DFT results

| crystal | theory | remark | result |
|---|---|---|---|
| TiAlN2 (001) [rock salt (100)] on LiC (101) | r²SCAN+rVV10 | this method failed a lab check: work of separation | ideal work of separation 0.80 J m-2 |
| TiGe2/InAs (110) metal-semiconductor junction | DFT (r2SCAN) | - | interfacial energy 1.04 J m-2 |
| junction between GaAs and AlAs1−xPx (x = 0.75) (substrate: GaAs(110)) | HSE06+SOC | - | electron barrier from GaAs into AlAs0.25P0.75 -0.133 eV; hole barrier from GaAs into AlAs0.25P0.75 0.812 eV; calculated band gap Eg of GaAs 1.304 eV; calculated band gap Eg of AlAs0.25P0.75 1.983 eV |
| junction between Zn0.875Cd0.125S0.375Se0.625 and MgS (substrate: ZnSe(001)) | HSE06+SOC | - | electron barrier from Zn0.875Cd0.125S0.375Se0.625 into MgS 0.710 eV; hole barrier from Zn0.875Cd0.125S0.375Se0.625 into MgS 1.468 eV; calculated band gap Eg of Zn0.875Cd0.125S0.375Se0.625 2.361 eV; calculated band gap Eg of MgS 4.539 eV |
| β-W (100) deposited on hexagonal BN (0001) | r²SCAN+rVV10 with HSE06 band edges | this method failed a lab check: a barrier's change between two metals on one substrate | n-type barrier height 2.06 eV; p-type barrier height 3.45 eV |
| MoP/β-Ga2O3 (001) metal-semiconductor junction | DFT (r2SCAN) | - | interfacial energy 1.80 J m-2 |
| LaBr3 (10-10)/InSe (0001) [P6_3/mmc] stack | r²SCAN+rVV10 with HSE06 band edges | - | hole barrier from LaBr3 into InSe -1.93 eV; electron barrier from InSe into LaBr3 1.35 eV |
| Pnma Ca2Ge(001) on I222 Ag2BaSnSe4(001) | r²SCAN+rVV10 with HSE06 band edges | - | hole barrier from Ca2Ge into Ag2BaSnSe4 0.30 eV; electron barrier from Ag2BaSnSe4 into Ca2Ge 0.13 eV |